First-principles data

Compound  System  Method  Remark  log10(sr) at 300 °C, with sr the reactive sticking coefficient without blocking by the layer
reaction Ru(cymene)(chd)* → Ru(cyclo[C(CH(CH2)(CH3))CHCHC(CH3)CHCH])(chd)* + H* on Ru(10-15) precovered with 11.8 H per nm²  1.69 nm² cell, chd: 1,3-cyclohexadiene, cymene: p-cymene  harmonic transition-state theory on rev-vdW-DF2  this method missed its lab check on clean surfaces' barriers; the barrier may be far too high, as the path may not begin at the reactant's lowest pose; may be too fast, as any rise to the separated fragments isn't counted  0.0
the reaction IrCp(CO)2* → IrCp(CO)* + CO* on Ir(111) precovered with 1.9 (Cp) per nm²  1.61 nm² cell  harmonic transition-state theory on RPBE//rev-vdW-DF2  the layer has a lower arrangement that the search missed; may be too fast, as any rise to the separated fragments isn't counted  -4.8
Al(CH3)3* → Al(CH3)2* + CH3* on Al-terminated RuAl(100) with 11.2 CO nm⁻² preadsorbed  surface cell area 1.07 nm²  harmonic transition-state theory on r2SCAN+rVV10//rev-vdW-DF2  the same calculation in rev-vdW-DF2 missed its lab check on clean surfaces' barriers; the surface itself rearranges; the layer rearranges into a higher form than its reference, and a lower one may exist; the path may rise further; only an estimate, as no saddle converged  -39.4
reaction MoCp(CO)2(NO)* → Mo(cyclo[CCHCHCHCH])(CO)2(NO)* + H* on Mo(110) precovered with 11.4 O per nm²  surface cell area 1.75 nm²  harmonic transition-state theory on RPBE//rev-vdW-DF2  the layer has a lower arrangement that the search missed; the layer rearranges into a higher form than its reference, and a lower one may exist; may be too fast, as any rise to the separated fragments isn't counted  -17.1